rhombohedral InSe(0001)/cubic Ho2O3(110) interface by r2SCAN+rVV10 -> interface separation energy 0.406 J m⁻², minimum distance across the interface d_min 2.94 Å, interface dipole potential 0.261 eV